| compound | space group | method | E above hull [meV/atom] | volumetric mass density [g/cm^3] |
|---|---|---|---|---|
| C1 Cl18 Li1 W6 | P1 | r²SCAN+U | 180 | 4.54 |